NbScS4 (No. 13) | PBEsol | lowest optical phonon at the zone centre (negative if imaginary): 47.73 cm⁻¹
CuGeAsTe (No. 160) | PET-MAD-S 1.6 (machine-learned potential) | volume: 24.7 Å³/atom
CrAlO2Cl2 (No. 25) | HSE06+D3 | volume: 15.7 Å³/atom
MgCd2HgSe4 (Amm2) | PBEsol | calculated smallest direct gap: 0.312 eV